- 3R-CaSi₂, (0001) facet: r2SCAN surface energy 1.21 J m-2
- NdMnPO in No. 129: r2SCAN volume per atom 17.5 Å³ per atom